Compound & Space group & System & Method & ω at 50% κph accumulation (100 nm grains) [1/cm] & ω at 90% κph accumulation (100 nm grains) [1/cm] \\
\hline
hexagonal molybdenum tribromide (MoBr3) & P63/mcm, hexagonal & at 600 K & r²SCAN+U+rVV10 & 49 & 218 \\
rhombohedral Mn3GaVSe8 & R3m, rhombohedral & at 300 K & r2SCAN meta-GGA & 38 & 92 \\
MgSb4Te7 & P-3m1 & at 300 K & r²SCAN+rVV10 & 43 & 107 \\
double perovskite Ca2LuNbO6 & - & at 300 K & r2SCAN meta-GGA & 74 & 260 \\
hexagonal lutetium scandate (LuScO3) & P63cm, hexagonal & at 300 K & r2SCAN meta-GGA & 79 & 240 \\
CaGeWO6 & P-31c & at 300 K & r2SCAN meta-GGA & 72 & 184 \\
orthorhombic BaCaMgAsP & Cmc21, orthorhombic & at 600 K & r²SCAN+rVV10 & 54 & 183 \\
olivine cobalt orthosilicate & - & at 600 K & r²SCAN+U & 87 & 269 \\
monoclinic Ca2P2S6 & P21/c, monoclinic & at 300 K & r2SCAN meta-GGA & 51 & 143 \\
trigonal SrPdWO6 & P312, trigonal & at 300 K & r2SCAN meta-GGA & 67 & 226 \\
orthorhombic BaYAgS3 & Cmcm, orthorhombic & at 600 K & r2SCAN meta-GGA & 57 & 143 \\
rhombohedral GdZnPO & R-3m, rhombohedral & at 300 K & r2SCAN meta-GGA & 78 & 137 \\
rhombohedral Ni2MnSnO6 & R3, rhombohedral & at 300 K & r²SCAN+U & 102 & 224 \\
orthorhombic CuMgCoO4 & Imma, orthorhombic & at 300 K & r²SCAN+U & 125 & 308 \\
monoclinic Bi2CoMnO6 & C2/c, monoclinic & at 300 K & r²SCAN+U & 56 & 242 \\
orthorhombic BaCo(SeO3)2 & Pnma, orthorhombic & at 300 K & r²SCAN+U & 48 & 156 \\
monoclinic YInBr6 & C2, monoclinic & at 300 K & r²SCAN+rVV10 & 27 & 74 \\
orthorhombic Cu(O2)F & C2221, orthorhombic & at 600 K & r²SCAN+rVV10 & 89 & 225 \\
monoclinic P2Se & P21/m, monoclinic & at 300 K & r²SCAN+rVV10 & 96 & 216 \\
tetragonal FeHfSbO6 & P42nm, tetragonal & at 300 K & r²SCAN+U & 90 & 256 \\
rhombohedral Mg2CoCr3S8 & R-3m, rhombohedral & at 300 K & r2SCAN meta-GGA & 94 & 231 \\
YPtSb & F-43m & at 300 K & r2SCAN meta-GGA & 62 & 173 \\
tetragonal La4Si2O7S3 & I41/amd, tetragonal & at 300 K & r2SCAN meta-GGA & 52 & 181 \\
MgTaNbO6 & P21212 & at 300 K & r2SCAN meta-GGA & 72 & 251 \\